Calculations on the gas-phase protolysis MnCp2 + HBr → MnCpBr + CpH with ωB97X-D3(BJ) yield a Mn-Br distance (new bond in the first product) of 2.35 Å, a Mn-Br Mayer bond order (new bond in the first product) of 0.98, a Hirshfeld charge on the Mn in the first product of 0.40 e, a H-C distance (new bond in the second product) of 1.11 Å and a H-C Mayer bond order (new bond in the second product) of 0.92.